Computed values

crystal, space group, method, remark, formation energy [eV per atom]
Rb₂LuGaBr₆, R3̄, WC, -, -1.82
Rb₂CaThTe₄, P2/m, MACE-MPA-0 (machine-learned potential), -, -1.37
TaNbSiGe, Pmm2, DFT (PBEsol), -, -0.32
LaScRu, P4/nmm, r2SCAN meta-GGA, -, -0.40
Si3Ge5, Pmm2, HSE06 hybrid DFT, -, 0.01
AlPS4, I222, PET-OMAD-S+D3(BJ) (machine-learned potential), doubtful: it relaxed to a cell whose proportions differ from the given one's by over 8%, -0.64
Zn₂Pb₃Te₅, I4̄m2, DFT-LDA, -, -0.13
RbLiTeI₆, P312, DFT (PBEsol), -, -0.86
ScZnAlO₄, R3m, rVV10, -, -2.95
Mg4STe3, Pmn21, PBEsol+D3(BJ), -, -0.94
Ca₂Pb₃O₈, C2/m, SevenNet-0 (machine-learned potential), -, -1.60
ordered Sr₀.₂₅Ca₀.₇₅Se₂, P2, OFR2, -, -1.37